compound	space group	system	theory	remark	highest phonon wavenumber at q = 0 (without LO–TO splitting) [cm-1]
tetragonal CaPd2P2	No. 139	+1% equibiaxial strain in (001)	PBEsol	without LO-TO splitting	444
tetragonal MgLaAlO4	No. 107	-	MACE-MPA-0 (machine-learned potential)	without LO-TO splitting	809
rhombohedral HfNiSi4	No. 166	-	PET-OMat-S (machine-learned potential)	without LO-TO splitting	393
trigonal ZnHgS2	No. 156	at the lattice parameters of CdHgS2	PET-OMat-S (machine-learned potential)	without LO-TO splitting	258
BaFe2ZrO6	P4/mmm	-	PET-OMat-S (machine-learned potential)	without LO-TO splitting	774
hexagonal TaW2N3	No. 187	-	PET-OMat-S (machine-learned potential)	without LO-TO splitting	486
hexagonal Ni6PSn2	No. 189	-	MACE-MPA-0 (machine-learned potential)	without LO-TO splitting	414
cubic IrSi	No. 198	uniaxial strain ∥ [001]: +1%, transverse dimensions constant	CHGNet 0.3.0 (machine-learned potential)	without LO-TO splitting	209